AuSnBi (space group No. 216), neutral Bi$_{\mathrm{Sn}}$ center, 24-atom cell
functional: HSE
density of states within about 0.4 eV of the Fermi level: 0.321 states/eV per atom

Mo$_2$Co$_3$Si$_4$ (space group No. 44)
functional: GGA-PBEsol
volume: 13 Å³/atom

CoHfF$_6$ (space group No. 148), neutral O$_{\mathrm{i}}$ center, 32-atom cell
functional: GGA-PBEsol
net spin moment of the cell: 14 μB
largest spin moment on one atom: 2.845 μB

Ti$_2$TaVN$_2$ (space group No. 99)
functional: GGA-PBEsol
remark: doubtful: the cell and its end members may not have kept one structure
energy of mixing from TiVN and TiTaN in the P4/nmm structure: 37.51 meV/atom

Ba$_2$SrV$_2$O$_8$ (space group No. 166), neutral Sr$_{\mathrm{i}}$ center, 26-atom cell
functional: TASK
net spin moment of the cell: 2 μB
largest spin moment on one atom: 1.031 μB

InGaP$_2$(11$\bar{2}$0) surface (space group No. 166), 9.9 Å film
functional: r²SCAN+rVV10
electron affinity: 4.1 eV

Na$_2$LiRhH$_6$ (space group No. 225), neutral V$_{\mathrm{Na}}$ center, 40-atom cell
functional: vdW-DF2
calculated widest gap near the Fermi level: 2.708 eV
calculated gap between filled and empty levels: 0.000 eV

NiSiP$_2$ (space group No. 115), neutral Si$_{\mathrm{P}}$ center, 32-atom cell
functional: HSE
density of states within about 0.4 eV of the Fermi level: 0.281 states/eV per atom

In$_4$GaAs$_2$Sb$_3$(100) surface (space group No. 44), 8.9 Å film
functional: r²SCAN+D3(BJ)
ionization energy: 4.8 eV

Rh$_5$Zn(101) surface (space group No. 123), 5.2 Å film
functional: r²SCAN+D3(BJ)-ATM
density of states within about 0.2 eV of the Fermi level: 1.513 states/eV per atom

WMo$_5$Al$_2$ (space group No. 115), neutral Mo$_{\mathrm{Al}}$ center, 32-atom cell, from the pure elements
functional: r²SCAN
defect formation energy: 1.9 eV

YAlO$_3$, film, in (010) orientation,, about 11 Å thick (on the ordered crystal's own axes), with Se for the outermost O
functional: vdW-DF3-opt1
electron affinity: 4.7 eV

NbMoSSe$_3$ (space group No. 25)
functional: GFN1-xTB (tight binding)
density of states within about 0.4 eV of the Fermi level: 0.615 states/eV per atom

KNaPdSe$_2$(110) surface (space group No. 36), 14.3 Å film
functional: WC
ionization energy: 3.5 eV

Sb$_6$S$_2$Te$_7$ (space group No. 12), I$_{\mathrm{Te}}$ center (site 2 of 4), 1 in 21
functional: AM05
remark: doubtful: the cells may differ in a second way, such as a distortion that only some of them made, so their differences needn't come from the stated change
calculated widest gap near the Fermi level: 0.312 eV

Ni$_2$AgSn$_4$(0001) surface (space group No. 166), 8.8 Å film
functional: BEEF-vdW
density of states within about 0.2 eV of the Fermi level: 0.739 states/eV per atom

Pt$_2$Si$_3$ (space group No. 194)
functional: HSEsol
density of states within about 0.4 eV of the Fermi level: 0.230 states/eV per atom

Mg$_2$ZnHgSSe$_3$ (space group No. 6)
functional: MACE-MPA-0 (machine-learned potential)
energy of formation: -0.9 eV/atom

Cs2TlSb (space group Imm2), (100) surface, 9.2 Å film
functional: HISS+SOC
electron affinity: 1.1 eV

PdSn(10$\bar{1}$0) surface (space group No. 194), 14.1 Å film
functional: HSE
density of states within about 0.2 eV of the Fermi level: 0.455 states/eV per atom

CsCl-type RuSi (space group Pm-3m), Cd substituting for Si, 1 in 16
functional: r²SCAN
density of states within about 0.4 eV of the Fermi level: 0.159 states/eV per atom

Ca$_2$GeS$_4$(010) surface (space group No. 70), 12.1 Å film
functional: GGA-PBEsol
electron affinity: 3.9 eV

SrBa$_2$PbTe$_4$ (space group No. 10)
functional: r²SCAN
lattice constant a: 8.377 Å
lattice constant b: 4.841 Å
lattice constant c: 8.395 Å
density: 5.586 g/cm³
mean distance to the nearest neighbour: 3.385 Å
mean distance from Ba to its 6 nearest neighbours: 3.495 Å

Cd$_3$SSe$_2$ (space group No. 157), N$_{\mathrm{Se}}$ center (site 2 of 2), 8.33% N
functional: PBEsol+D3
calculated widest gap near the Fermi level: 0.525 eV
calculated gap between filled and empty levels: 0.000 eV